optB88-vdW predicts that Au at the Cu position (next to 10 Co and 2 Cu) in monoclinic Co3Cu2 (Cm, monoclinic) (1 in 12) (remark: doubtful: it includes the strain energy of another functional's geometry) has a substitution energy E_sub of 0.64 eV.

r²SCAN predicts that trigonal In2Sn7 (10-10) (P-31m, trigonal) (19.7 Å film) (remark: doubtful: this method may have relaxed the cell to another structure than the given one) has an E_vac − E_F of 4.15 eV.

optB86b-vdW gives a neutral Cu vacancy (next to 1 Au, 1 In and 6 Sn) in Au2Cu3InSn6 (R-3) (24-atom cell, from the pure elements) (remark: doubtful: it includes the strain energy of another functional's geometry) a defect formation energy of 0.05 eV.

r²SCAN predicts that tetragonal Ag8P (100) (I4/mmm, tetragonal) (8.6 Å film) has a density of states N(E) averaged over approximately E_F ± 0.2 eV of 0.273 states/eV per atom.

HSE06+D3 predicts that a 2D form of rhombohedral ordered SnS0.5Se1.5 (R-3m, rhombohedral) (1 layer) has a cleaving energy of 0.20 J/m².

SevenNet-0 (machine-learned potential) gives tetragonal Zr5VRu4 (P4/mmm, tetragonal) (remark: not the ground state) an isotropic shear modulus μ (Hill approximation) of 26.21 GPa, a Young's modulus (Voigt–Reuss–Hill average) of 74.79 GPa, an elastic constant C11 of 209.7 GPa, an elastic constant C12 of 150.8 GPa, an elastic constant C13 of 150.1 GPa and an elastic constant C33 of 208.4 GPa.

r2SCAN+rVV10 predicts that neutral Zr on the Cr site in rhombohedral Zr2Ti2CrN5 (R3m, rhombohedral) (40-atom cell) (remark: doubtful) has a net spin magnetization integrated over the cell of 7.422 μB.

r2SCAN+D3(BJ) gives orthorhombic Ge9C (100) (Imm2, orthorhombic) (7.7 Å film) a valence band maximum below the vacuum level of 4.69 eV.